Relaxed structures from a DFT study of C on P's site at the P core of the 30° Shockley partial in GaP (F-43m)

They can include metastable forms and reference structures, such as a clean host or a free molecule. Learned potentials proposed many of the starting structures, and made any amorphous part.

The defect in the dipole's cell (CGa288P287, charge -1), relaxed in r2SCAN:
576
Lattice="20.6184 -18.908 0.9328 19.5518 18.908 -0.8187 0 0 15.4207" pbc="T T T"
P 12.012 9.043 -0.347
Ga 27.62 9.839 -0.272
P 16.525 5.896 -0.176
Ga 25.438 6.676 -0.195
P 18.738 9.035 -0.156
P 25.41 9.035 -0.198
Ga 14.255 9.821 -0.226
P 14.286 12.188 -0.199
P 21.065 2.741 -0.068
Ga 16.574 3.538 -0.108
Ga 23.282 3.53 -0.092
P 23.22 5.89 -0.145
Ga 18.757 6.674 -0.144
Ga 20.966 9.821 -0.149
P 20.975 12.183 -0.114
Ga 16.528 12.97 -0.126
Ga 23.197 12.978 -0.139
P 23.229 15.339 -0.063
Ga 21.177 0.382 0.043
P 16.595 15.331 -0.041
Ga 18.838 16.135 -0.014
P 12.471 -0.438 0.141
Ga 14.621 0.4 0.051
Ga 25.828 -2.749 0.228
Ga 12.49 -2.799 0.282
P 30.427 -3.451 0.387
Ga 10.312 -6.035 0.463
Ga 30.408 -5.84 0.479
P 10.339 -3.718 0.479
P 8.069 -6.727 0.578
Ga 5.877 -2.725 0.72
Ga 32.696 -2.703 0.826
P 5.949 -0.347 0.905
Ga 3.785 0.442 0.944
P 39.648 -0.406 1.063
Ga 37.446 0.396 1.12
P 32.871 -0.355 1.229
P 4.127 2.78 1.182
P 6.402 5.855 1.345
Ga 33.167 3.604 1.441
Ga 6.485 3.459 1.464
P 33.201 5.955 1.478
Ga 8.63 6.659 1.506
P 9.181 -0.54 1.643
P 10.916 2.694 1.64
P 30.954 2.888 1.609
Ga 28.758 6.734 1.612
P 28.742 9.081 1.634
Ga 10.89 9.852 1.557
Ga 13.152 3.525 1.743
P 13.145 5.886 1.653
P 26.558 5.904 1.724
Ga 15.384 6.671 1.737
P 15.379 9.034 1.715
Ga 24.299 9.819 1.739
P 17.713 2.746 1.838
P 24.403 2.747 1.838
Ga 19.938 3.529 1.848
Ga 26.613 3.541 1.776
P 19.879 5.888 1.791
Ga 22.104 6.673 1.783
P 22.078 9.032 1.774
Ga 17.615 9.818 1.769
P 17.636 12.18 1.804
P 24.297 12.177 1.77
Ga 19.867 12.972 1.824
P 28.888 -0.391 1.882
Ga 24.534 0.387 1.935
P 19.922 15.332 1.905
Ga 22.149 16.14 1.889
P 15.646 -0.4 2.032
P 22.322 -0.406 1.971
Ga 11.294 0.376 1.989
Ga 17.855 0.391 1.99
P 18.017 -16.142 2.12
Ga 20.244 -15.347 2.09
P 20.233 -3.546 2.106
Ga 15.775 -2.757 2.133
Ga 22.458 -2.764 2.108
P 20.302 -12.985 2.165
Ga 15.866 -12.183 2.222
Ga 22.539 -12.205 2.18
P 15.869 -9.826 2.246
P 22.554 -9.839 2.202
Ga 24.793 -9.063 2.245
Ga 18.091 -9.046 2.203
P 18.068 -6.687 2.188
P 24.781 -6.696 2.218
Ga 20.292 -5.905 2.171
P 13.571 -3.559 2.225
P 26.974 -3.538 2.197
Ga 29.206 -2.711 2.238
Ga 30.942 0.629 2.241
Ga 13.612 -5.917 2.266
Ga 27.016 -5.901 2.287
Ga 9.178 -2.832 2.323
P 29.278 -9.866 2.386
Ga 11.417 -9.068 2.374
P 11.403 -6.718 2.404
P 31.534 -6.671 2.441
Ga 6.958 -5.945 2.519
P 6.979 -3.596 2.573
Ga 33.784 -5.914 2.651
P 33.841 -3.55 2.735
Ga 7.243 0.71 2.711
Ga 36.107 -2.778 2.827
P 2.739 -0.405 2.865
Ga 0.544 0.404 2.921
P 36.342 -0.418 3.029
Ga 34.149 0.363 3.126
C 7.46 2.711 3.113
P 34.252 2.755 3.327
Ga 9.408 3.338 3.353
P 9.727 5.765 3.439
Ga 32.097 6.724 3.426
Ga 29.886 3.698 3.548
P 29.857 6.022 3.54
P 11.997 9.012 3.508
Ga 11.963 6.616 3.552
Ga 14.239 9.81 3.63
Ga 27.631 9.842 3.581
P 14.328 2.739 3.695
P 27.726 2.758 3.697
Ga 16.567 3.525 3.744
P 16.518 5.886 3.678
P 23.226 5.892 3.708
Ga 18.752 6.67 3.711
Ga 25.444 6.685 3.657
P 18.738 9.032 3.698
P 25.415 9.043 3.655
Ga 20.967 9.823 3.705
P 14.272 12.183 3.659
P 20.984 12.186 3.739
Ga 16.516 12.965 3.734
Ga 23.21 12.986 3.713
Ga 27.802 0.374 3.825
P 21.07 2.743 3.784
Ga 23.285 3.531 3.76
P 16.576 15.328 3.824
P 23.273 15.352 3.782
Ga 18.816 16.13 3.845
P 19.001 -0.403 3.909
P 25.605 -0.406 3.902
Ga 14.461 0.39 3.928
Ga 21.207 0.386 3.89
P 21.34 -16.138 4.01
Ga 23.588 -15.355 4.016
Ga 19.113 -2.76 4.025
P 12.224 -0.415 4.04
Ga 16.91 -15.349 4.066
P 16.965 -12.984 4.134
P 23.652 -12.987 4.105
Ga 19.189 -12.198 4.1
P 19.201 -9.834 4.128
Ga 21.432 -9.053 4.126
P 21.412 -6.691 4.108
Ga 16.954 -5.906 4.117
Ga 23.646 -5.914 4.131
P 23.588 -3.553 4.059
P 16.9 -3.548 4.057
Ga 12.437 -2.763 4.14
Ga 25.818 -2.757 4.091
Ga 25.905 -12.211 4.173
P 25.919 -9.839 4.186
Ga 14.76 -9.05 4.186
P 14.738 -6.695 4.177
P 28.172 -6.669 4.24
P 30.442 -3.446 4.238
P 12.545 -9.841 4.27
Ga 28.161 -9.051 4.289
Ga 10.257 -5.886 4.318
Ga 30.413 -5.836 4.331
P 10.217 -3.496 4.332
P 8.06 -6.712 4.432
Ga 5.953 -2.741 4.532
P 6.209 -0.37 4.626
Ga 32.733 -2.734 4.668
Ga 31.011 0.625 4.723
Ga 3.952 0.409 4.751
Ga 6.491 3.409 4.786
P 39.583 -0.409 4.935
Ga 37.385 0.398 5.004
P 4.15 2.761 4.966
P 33.061 -0.412 5.074
P 6.407 5.819 5.13
Ga 33.188 3.61 5.278
P 33.209 5.959 5.335
Ga 8.626 6.64 5.318
P 10.86 2.654 5.426
P 30.99 2.872 5.426
Ga 10.887 9.85 5.406
P 13.127 5.855 5.507
Ga 28.753 6.741 5.492
P 28.74 9.085 5.498
Ga 13.119 3.48 5.569
Ga 26.604 3.545 5.612
P 19.88 5.887 5.644
P 26.553 5.907 5.579
Ga 15.369 6.654 5.586
Ga 22.104 6.67 5.635
P 15.373 9.022 5.566
P 22.076 9.029 5.628
Ga 17.611 9.81 5.621
Ga 24.297 9.813 5.593
P 24.289 12.169 5.629
P 29.065 -0.341 5.727
P 17.718 2.745 5.686
P 24.396 2.747 5.694
Ga 19.942 3.528 5.7
P 17.637 12.174 5.654
Ga 19.869 12.969 5.673
P 19.93 15.331 5.748
Ga 22.159 16.143 5.724
P 15.665 -0.405 5.828
P 22.3 -0.408 5.842
Ga 17.869 0.39 5.81
Ga 24.502 0.387 5.816
Ga 20.234 -15.345 5.946
P 18.004 -16.141 5.981
P 20.297 -12.983 6.02
Ga 22.533 -12.198 6.024
P 18.066 -6.686 6.049
Ga 20.291 -5.906 6.03
P 13.573 -3.565 6.045
P 20.23 -3.547 5.968
P 26.996 -3.52 6.049
Ga 15.776 -2.761 5.973
Ga 22.453 -2.765 5.968
Ga 11.157 0.386 6.045
Ga 15.872 -12.179 6.077
P 15.87 -9.823 6.107
P 22.554 -9.833 6.056
Ga 24.794 -9.055 6.101
Ga 18.092 -9.045 6.062
P 24.787 -6.687 6.074
Ga 13.615 -5.922 6.105
Ga 27.026 -5.889 6.141
Ga 29.235 -2.679 6.086
P 29.278 -9.879 6.236
Ga 11.417 -9.072 6.196
P 11.404 -6.724 6.193
P 31.529 -6.673 6.296
Ga 6.947 -5.954 6.38
Ga 9.157 -2.878 6.387
Ga 33.779 -5.913 6.515
P 6.946 -3.607 6.456
P 33.828 -3.548 6.613
Ga 36.09 -2.767 6.694
P 2.773 -0.397 6.651
Ga 0.571 0.405 6.724
Ga 7.077 0.421 6.694
P 36.271 -0.403 6.927
P 7.457 2.749 6.941
Ga 34.062 0.421 7.049
P 9.149 -0.594 7.074
P 34.24 2.787 7.194
Ga 9.746 3.437 7.311
P 9.757 5.831 7.297
Ga 32.089 6.73 7.281
Ga 29.894 3.595 7.384
P 29.872 5.955 7.387
Ga 11.992 6.654 7.405
P 12.011 9.037 7.36
Ga 27.618 9.838 7.437
P 14.345 2.738 7.534
P 27.708 2.775 7.542
P 16.522 5.892 7.529
Ga 25.437 6.675 7.514
P 25.408 9.033 7.511
Ga 14.253 9.818 7.483
P 14.285 12.186 7.51
Ga 27.879 0.42 7.619
P 21.064 2.741 7.641
Ga 16.573 3.534 7.589
Ga 23.282 3.529 7.617
P 23.219 5.889 7.565
Ga 18.754 6.671 7.563
P 18.735 9.031 7.552
Ga 20.963 9.816 7.56
P 20.968 12.176 7.595
Ga 16.528 12.969 7.584
Ga 23.189 12.965 7.57
P 23.215 15.323 7.642
P 25.665 -0.393 7.729
P 16.596 15.331 7.668
Ga 18.839 16.135 7.694
P 21.37 -16.139 7.846
Ga 23.627 -15.352 7.833
P 12.462 -0.442 7.846
P 18.962 -0.401 7.772
Ga 14.615 0.398 7.76
Ga 21.176 0.382 7.754
Ga 16.91 -15.345 7.929
P 23.654 -12.991 7.944
P 16.883 -3.544 7.915
P 23.598 -3.547 7.912
Ga 19.1 -2.758 7.882
Ga 25.828 -2.748 7.939
P 16.965 -12.981 7.992
Ga 25.911 -12.254 7.982
Ga 19.191 -12.197 7.957
P 25.924 -9.869 8.027
P 19.205 -9.834 7.984
Ga 21.435 -9.052 7.981
Ga 14.749 -9.047 8.043
P 14.722 -6.689 8.036
P 21.418 -6.69 7.963
Ga 16.942 -5.903 7.974
Ga 23.651 -5.909 7.986
Ga 12.489 -2.804 7.989
P 12.525 -9.82 8.126
Ga 28.16 -9.062 8.137
P 28.169 -6.678 8.094
P 30.427 -3.452 8.097
Ga 10.314 -6.054 8.167
Ga 30.408 -5.842 8.187
P 10.344 -3.742 8.176
P 8.066 -6.729 8.284
Ga 5.867 -2.779 8.406
Ga 32.696 -2.703 8.536
P 5.911 -0.406 8.549
Ga 3.763 0.426 8.643
P 39.65 -0.405 8.772
Ga 37.446 0.396 8.829
P 32.871 -0.356 8.94
P 4.07 2.773 8.859
Ga 6.343 3.535 8.887
P 6.388 5.897 9.019
Ga 33.169 3.605 9.153
P 33.202 5.955 9.19
Ga 8.643 6.65 9.193
P 9.213 -0.601 9.336
P 10.979 2.694 9.319
P 30.955 2.888 9.32
Ga 28.756 6.735 9.323
P 28.739 9.083 9.345
Ga 10.892 9.854 9.263
Ga 13.203 3.525 9.433
P 13.155 5.888 9.36
P 26.557 5.904 9.434
Ga 15.391 6.674 9.444
P 15.382 9.037 9.424
Ga 24.298 9.816 9.449
P 17.712 2.746 9.542
P 24.402 2.747 9.549
Ga 26.612 3.541 9.487
P 19.878 5.887 9.5
Ga 22.103 6.671 9.493
P 22.076 9.03 9.484
Ga 17.618 9.819 9.478
P 17.637 12.182 9.514
P 24.294 12.173 9.48
Ga 19.868 12.971 9.534
P 28.888 -0.392 9.592
Ga 24.533 0.387 9.646
Ga 19.937 3.528 9.555
P 19.922 15.333 9.615
Ga 22.15 16.135 9.599
P 15.644 -0.399 9.741
P 22.321 -0.406 9.682
Ga 11.304 0.376 9.705
Ga 17.854 0.391 9.699
P 18.026 -16.143 9.828
Ga 20.256 -15.348 9.791
P 20.233 -3.546 9.817
Ga 15.774 -2.757 9.844
Ga 22.458 -2.764 9.82
P 20.305 -12.987 9.872
Ga 15.867 -12.183 9.933
Ga 22.54 -12.207 9.879
P 22.555 -9.843 9.909
Ga 24.796 -9.073 9.946
Ga 18.092 -9.046 9.914
P 18.068 -6.687 9.899
P 24.783 -6.704 9.925
Ga 20.293 -5.906 9.882
P 13.569 -3.559 9.935
P 26.974 -3.54 9.907
Ga 29.206 -2.712 9.948
P 15.869 -9.826 9.958
Ga 13.61 -5.918 9.976
Ga 27.017 -5.904 9.995
Ga 9.191 -2.884 10.029
Ga 30.942 0.628 9.951
P 29.28 -9.872 10.094
Ga 11.417 -9.069 10.086
P 11.401 -6.72 10.117
P 31.534 -6.67 10.15
Ga 6.956 -5.952 10.229
P 6.974 -3.602 10.283
Ga 33.786 -5.913 10.36
P 33.842 -3.55 10.445
Ga 7.215 0.397 10.357
Ga 36.109 -2.777 10.537
P 2.739 -0.405 10.579
Ga 0.542 0.403 10.632
P 36.344 -0.417 10.74
Ga 34.15 0.363 10.837
P 7.495 2.716 10.841
P 34.257 2.755 11.037
Ga 32.097 6.726 11.138
Ga 9.776 3.44 11.174
P 9.772 5.832 11.16
P 12.014 9.041 11.218
Ga 29.886 3.698 11.258
P 29.857 6.023 11.251
Ga 12.008 6.659 11.264
Ga 14.255 9.826 11.34
Ga 27.629 9.845 11.293
P 14.345 2.742 11.407
P 27.726 2.758 11.407
P 16.523 5.888 11.388
P 23.225 5.892 11.419
Ga 18.755 6.671 11.421
Ga 25.443 6.685 11.367
P 18.739 9.033 11.408
P 25.414 9.044 11.366
Ga 20.967 9.821 11.416
P 14.279 12.195 11.369
P 20.981 12.183 11.45
Ga 16.522 12.971 11.444
Ga 23.206 12.977 11.425
Ga 27.802 0.373 11.535
P 21.066 2.744 11.495
Ga 16.58 3.527 11.455
Ga 23.282 3.532 11.471
P 16.58 15.333 11.534
P 23.261 15.34 11.497
P 19 -0.402 11.619
P 25.605 -0.407 11.612
Ga 14.469 0.393 11.641
Ga 21.206 0.386 11.6
Ga 18.821 16.133 11.557
P 21.345 -16.138 11.721
Ga 23.588 -15.344 11.732
Ga 19.113 -2.759 11.736
Ga 16.918 -15.35 11.776
P 16.968 -12.984 11.844
P 23.648 -12.984 11.815
Ga 19.194 -12.201 11.81
P 19.204 -9.837 11.838
Ga 21.435 -9.057 11.836
P 21.414 -6.694 11.818
Ga 16.953 -5.906 11.828
Ga 23.649 -5.921 11.841
P 23.59 -3.558 11.769
P 16.899 -3.548 11.768
Ga 25.818 -2.759 11.801
P 12.228 -0.415 11.753
Ga 25.894 -12.213 11.876
P 25.921 -9.843 11.895
Ga 14.759 -9.049 11.897
P 14.737 -6.695 11.888
P 28.173 -6.672 11.949
P 30.442 -3.446 11.947
Ga 12.437 -2.766 11.851
P 12.544 -9.839 11.983
Ga 28.164 -9.054 11.997
Ga 10.257 -5.89 12.034
Ga 30.414 -5.836 12.041
P 8.057 -6.708 12.147
P 10.218 -3.5 12.052
Ga 5.941 -2.776 12.261
Ga 32.734 -2.733 12.378
P 6.194 -0.412 12.366
Ga 31.011 0.625 12.433
Ga 3.948 0.4 12.471
P 39.588 -0.406 12.649
Ga 37.388 0.399 12.715
P 4.1 2.761 12.717
P 33.062 -0.411 12.784
Ga 6.361 3.525 12.802
P 6.4 5.892 12.875
Ga 33.19 3.61 12.986
P 33.21 5.958 13.044
P 30.991 2.872 13.135
Ga 8.649 6.655 13.057
Ga 10.893 9.859 13.12
P 10.94 2.675 13.2
P 13.145 5.875 13.223
Ga 28.752 6.742 13.202
P 28.74 9.086 13.209
Ga 13.184 3.505 13.303
Ga 26.604 3.545 13.322
P 26.553 5.908 13.289
Ga 15.385 6.667 13.3
Ga 22.105 6.672 13.347
P 15.381 9.032 13.278
P 22.077 9.031 13.34
Ga 17.618 9.816 13.333
Ga 24.298 9.816 13.306
P 24.291 12.172 13.342
P 29.065 -0.342 13.437
P 17.716 2.748 13.405
P 24.395 2.747 13.404
Ga 19.941 3.53 13.413
P 19.881 5.889 13.355
P 17.641 12.179 13.366
Ga 19.873 12.973 13.385
Ga 22.161 16.146 13.444
P 15.669 -0.403 13.54
Ga 17.872 0.392 13.521
Ga 24.502 0.386 13.526
P 19.932 15.334 13.461
P 22.3 -0.409 13.552
P 18.011 -16.141 13.693
Ga 20.244 -15.346 13.666
P 20.301 -12.984 13.733
Ga 22.536 -12.2 13.747
Ga 20.291 -5.907 13.74
P 20.23 -3.548 13.677
Ga 15.777 -2.76 13.684
Ga 22.454 -2.767 13.676
Ga 15.873 -12.18 13.787
P 15.871 -9.824 13.816
P 22.556 -9.836 13.769
Ga 24.798 -9.065 13.819
Ga 18.093 -9.046 13.771
P 18.067 -6.687 13.758
P 24.79 -6.695 13.786
Ga 13.615 -5.92 13.817
P 13.573 -3.564 13.758
P 26.996 -3.522 13.759
Ga 29.235 -2.68 13.796
Ga 11.168 0.372 13.759
Ga 11.416 -9.068 13.91
P 11.403 -6.718 13.911
Ga 27.027 -5.89 13.851
P 29.282 -9.869 13.951
P 31.531 -6.667 14.008
Ga 6.949 -5.947 14.101
Ga 9.156 -2.86 14.106
Ga 33.782 -5.91 14.226
P 6.947 -3.598 14.19
P 33.829 -3.545 14.324
Ga 36.091 -2.765 14.405
P 2.78 -0.394 14.376
Ga 0.576 0.406 14.443
Ga 7.077 0.431 14.429
P 36.272 -0.401 14.637
P 9.154 -0.57 14.794
Ga 34.062 0.421 14.759
P 7.455 2.751 14.783
P 34.24 2.787 14.903
Ga 9.749 3.449 15.047
P 9.759 5.842 15.026
Ga 32.089 6.73 14.99
Ga 29.894 3.595 15.093
P 29.873 5.954 15.097
Ga 11.995 6.662 15.121
Ga 27.879 0.42 15.329
P 14.343 2.744 15.276
P 27.709 2.775 15.252
P 25.665 -0.394 15.439
P 18.963 -0.4 15.482
P 21.367 -16.138 15.576
Ga 23.624 -15.353 15.608
Ga 16.909 -15.345 15.638
P 16.884 -3.544 15.625
P 23.598 -3.547 15.621
Ga 19.101 -2.758 15.592
P 16.966 -12.981 15.702
P 23.655 -12.99 15.668
Ga 19.191 -12.197 15.669
P 19.205 -9.834 15.694
Ga 21.435 -9.052 15.694
P 14.723 -6.689 15.746
P 21.418 -6.69 15.673
Ga 16.943 -5.903 15.684
Ga 23.651 -5.909 15.695
Ga 25.91 -12.25 15.753
P 25.925 -9.866 15.758
P 12.526 -9.821 15.836
Ga 14.749 -9.047 15.752
P 28.169 -6.675 15.806
Ga 28.16 -9.057 15.855
